Simulation summary

We ran ωB97M-V//ωB97X-D3(BJ) on the gas-phase ligand-exchange reaction AlH(CH$_{3}$)$_{2}$ + Al(C$_{2}$H$_{5}$)$_{3}$ → Al(C$_{2}$H$_{5}$)(CH$_{3}$)$_{2}$ + AlH(C$_{2}$H$_{5}$)$_{2}$ (remark: not checked against measurements) and found that its 298 K reaction enthalpy is 0.2 kJ mol⁻¹, its molar Gibbs energy change on reaction at 100 °C and a pressure of 1 bar is -5.0 kJ mol⁻¹, its molar Gibbs energy change on reaction at 200 °C and a pressure of 1 bar is -6.7 kJ mol⁻¹, its molar Gibbs energy change on reaction at 300 °C and a pressure of 1 bar is -8.4 kJ mol⁻¹ and its molar Gibbs energy change on reaction at 400 °C and a pressure of 1 bar is -10.1 kJ mol⁻¹.

We ran DFT (r2SCAN) on the junction of face-centered cubic rhodium (111) with RuAl(110) in the CsCl structure (bottom → top, 10:5 surface cells, ε$_{max}$ = 2.5%, close-packed rows ∥) (remark: an idealized interface) and found that its interplanar distance across the Rh/RuAl interface (Rh lower, RuAl upper) is 2.19 angstrom, its shortest Rh–Al bond across the interface of lower Rh and upper RuAl is 2.54 angstrom and its shortest Rh–Ru bond across the interface of lower Rh and upper RuAl is 2.54 angstrom.

We ran DFT (r2SCAN) on an O atom (bonded to 4 Zn; 3.68 Å from the defect) at interstitial H (charge -1; as H on metal; nearest metals Zn at 1.6 Å, In at 2.1 Å, Zn at 2.6 Å, Zn at 3.2 Å and Zn at 3.2 Å) in amorphous indium zinc oxide with an atomic In:Zn ratio of 1:5 (remark: such values missed their lab check; a learned potential made the glass; usually not the lowest form at this charge) and found that its electric quadrupole coupling constant C_Q of the O-17 nucleus is -1.67 MHz and its electric-field-gradient (EFG) asymmetry η is 0.62.

We ran ωB97M-V//ωB97X-D3(BJ) on the dissociation of gaseous NCl$_{2}$Br⁺ into NCl$_{2}$ and Br⁺ (remark: not checked against measurements) and found that its fragmentation energy at 0 K is 3.35 eV.